First-principles data

HSE03 predicts that the (010) surface of SnGeSiN4 (P21/m) (4.7 Å film) has an ionization potential of 6.31 eV. WC predicts that the (0001) hexagonal GeO<sub>2</sub> surface (9.6 Å slab) (remark: doubtful: it includes the strain energy of another functional's geometry) has a γ<sub>surf</sub> of 0.53 J/m2. DFT-LDA predicts that the (110) Nb<sub>2</sub>RuPt surface (P4/mmm) (4.0 Å slab) has a vacuum work function of 4.28 eV. HSEsol gives the (001) NaBiO<sub>2</sub> surface (P2<sub>1</sub>/m) (19.4 Å slab) (remark: doubtful: the cells may differ in a second way, such as a distortion that only some of them made, so their differences needn't come from the stated change) a calculated band-gap energy of 2.91 eV. vdW-DF gives a sheet of 3R-WS2 (R3m) (3 layers) a cleavage energy of 0.36 J/m2. LAK predicts that AlPb<sub>5</sub>S<sub>2</sub>Se<sub>2</sub>Te<sub>2</sub> (Cm) (dopants on nearby sites) (remark: doubtful: it includes the strain energy of another functional's geometry) has a pairwise interaction energy ΔE<sub>int</sub> (positive = repulsive) of -0.418 eV. DFT (PBE) gives the (110) Fe<sub>3</sub>Co<sub>2</sub>Al surface (P4/mmm) (3.9 Å slab) a vacuum work function of 4.47 eV. WC predicts that the (11-20) BaAgAs surface (P6<sub>3</sub>/mmc) (11.4 Å slab) (remark: doubtful: the gap is so narrow that the bands may be crossed or inverted) has a calculated E<sub>g</sub>^dir of 0.018 eV. DFT (r2SCAN) predicts that the (10-11) surface of ilmenite NaSbO3 (R-3) (4.5 Å film) has an ionization potential of 6.73 eV. DFT (PBEsol) predicts that Mg<sub>3</sub>ZnSe<sub>4</sub> (R-3m) has a lattice parameter along the a axis of 3.823 Å and a c-axis length of 37.45 Å. DFT (PBEsol) predicts that the (11-20) CSi<sub>3</sub> surface (R3m) (6.6 Å slab) has a mean nearest-neighbor separation of 1.983 Å, a film thickness t from the outermost nuclear positions of 6.456 Å and a minimum nearest-neighbour distance of 1.828 Å. DFT (PBEsol) gives the (010) surface of TiSiO4 (Cmmm) (9.5 Å film) (remark: doubtful: it includes the strain energy of another functional's geometry) a γ<sub>surf</sub> of 1.25 J/m2. DFT (PBE) predicts that V<sub>Se</sub> (q = 0) (site 1 of 6) in a sheet of BiSb<sub>3</sub>Se<sub>6</sub> (20-atom host supercell) has an ionization potential of 4.90 eV. DFT (PBEsol) predicts that the (110) FeCoNi<sub>2</sub> surface (Pmmm) (6.0 Å slab) has a γ<sub>surf</sub> of 2.43 J/m2. DFT-LDA predicts that the (001) rock-salt HfN surface (11.2 Å slab) has a near-Fermi-level density of states (DOS, window half-width ≈ 0.2 eV) of 0.322 states/eV per atom. MACE-MPA-0 (machine-learned potential) gives Ti<sub>2</sub>PtPdSi<sub>2</sub> (Pmn2<sub>1</sub>) a heat of formation of -0.94 eV atom⁻¹. DFT (PBE) gives the (100) Sr<sub>2</sub>ZrTiO<sub>6</sub> surface (I4/m) (5.7 Å slab) a γ<sub>surf</sub> of 0.82 J/m2. DFT (r2SCAN) gives a neutral Zr interstitial in HfZr3Au6In6 (Fmm2) (32-atom cell) a near-Fermi-level density of states (DOS, window half-width ≈ 0.4 eV) of 0.542 states/eV per atom. PET-OMat-S (machine-learned potential) predicts that a sheet of Bi3Sb5S6Se6 (remark: doubtful: it includes the strain energy of another functional's geometry) has a ΔE<sub>mix</sub> vs. isostructural 2D Bi<sub>4</sub>S<sub>3</sub>Se<sub>3</sub> and 2D Sb<sub>4</sub>S<sub>3</sub>Se<sub>3</sub> of -2.659 meV/atom. HSE03 predicts that Sn substituting for Sb in LiZnSb (F-43m) (1 in 8) (remark: doubtful) has a total magnetic moment per cell of 0.250 μ_B and a largest single-site spin moment (m<sub>max</sub>) of 0.051 μ_B. GFN1-xTB (tight binding) gives Si<sub>7</sub>Ge (P-43m) a G<sub>VRH</sub> of 44.68 GPa, an E<sub>VRH</sub> of 113.4 GPa, a mixing energy relative to Si and Ge in the Fd-3m structure of -53.68 meV/atom, a Hill-averaged Poisson ratio of 0.269, an empirically predicted hardness H<sub>V</sub> of 6.746 GPa and a polycrystalline longitudinal elastic wave velocity v<sub>l</sub> of 7.513 km s⁻¹. PBE+D3(BJ) predicts that As substituting for Te (next to 3 Mo) in WMoS3Te (P3m1) (16.7% As) has a lattice parameter along the a axis of 3.220 Å, a c-axis length of 24.86 Å, an average distance from the dopant site to its 3 nearest neighbors of 2.583 Å and an atomic volume change ΔΩ/Ω<sub>0</sub> of -1.240 %. BLYP predicts that the (101) RuNi surface (P4/mmm) (6.4 Å slab) has a near-Fermi-level density of states (DOS, window half-width ≈ 0.2 eV) of 1.540 states/eV per atom. EAM (force field) gives FeCu (P4/mmm) a G<sub>VRH</sub> of 34.03 GPa, an E<sub>VRH</sub> of 93.43 GPa, a Hill-averaged Poisson ratio of 0.373, a polycrystalline longitudinal elastic wave velocity v<sub>l</sub> of 4.504 km s⁻¹, a S-wave velocity of the polycrystalline material of 2.029 km s⁻¹ and a Debye temperature derived from elastic moduli of 297.6 K. DFT (r2SCAN) predicts that a neutral Al vacancy in Hf2W2AlC3 (P-3m1) (48-atom cell, from the pure elements) (remark: doubtful: it includes the strain energy of another functional's geometry) has a defect formation energy of 2.65 eV. DFT (PBEsol) predicts that Sn substituting for Nb in KNaTaNbO6 (Pmmm) (1 in 4) has a calculated maximum bandgap in the neighbourhood of the Fermi energy of 1.865 eV and a calculated energy separation between the highest filled and lowest empty states of 0.000 eV. HSE06@PBE predicts that the (11-20) surface of AlBNP (P3m1) (9.5 Å film) has an electron affinity of 3.11 eV. HSE06@PBE gives a sheet of SnO (Pbcm) (1 layer) an electron affinity of 2.58 eV. Experiment gives SnO (P4/nmm) an electron affinity of 3.8 eV (printed film about 4 nm thick, UPS). revPBE predicts that BaSrTi2O6 (R3m) (remark: doubtful: it includes the strain energy of another functional's geometry) has an E<sub>mix</sub> (ref. BaTiO<sub>3</sub> and SrTiO<sub>3</sub>, both R3m) of 9.785 meV/atom. DFT-LDA gives a (11-20) slab of HfZr (thickness ≈ 8 Å, Mg substituted for the outermost Hf) a near-Fermi-level density of states (DOS, window half-width ≈ 0.2 eV) of 1.169 states/eV per atom. DFT (PBE) gives the (100) PdPtS<sub>2</sub> surface (P2/m) (15.3 Å slab) an ionization potential of 5.43 eV. DFT (PBEsol) predicts that B1 NaBr has a lattice parameter along the a axis of 5.916 Å, a crystallographic density D<sub>x</sub> of 3.301 g/cm^3, a mean nearest-neighbor separation of 2.958 Å and a minimum nearest-neighbour distance of 2.958 Å. Experiment gives it a = 5.97 Å and a density of 3.21 g/cm³ (298 K).